Q: What does DFT-PBE give for GeO8SiSn2 (I-4)?
A: The mean electron mass is 0.16 m_e.

Q: What does MACE-MPA-0 (machine-learned potential) give for Cd3O2S (P-3m1)?
A: The energy of formation is -0.9 eV/atom.